Computed values

[r2SCAN+rVV10] As1 Bi3 Sc4 [#65]: shear modulus μ = 41.5 GPa, elastic modulus (E) = 104 GPa, ν = 0.26, density = 7.30 g cm⁻³, bulk modulus = 71.8 GPa, AU = 0.86
[r2SCAN+rVV10] C13H10ClNO [P-1]: mean C Bader volume = 10.1 Å^3, mean H Bader volume = 5.7 Å^3, mean O Bader volume = 17.8 Å^3, mean N Bader volume = 13.5 Å^3, mean Cl Bader volume = 30.2 Å^3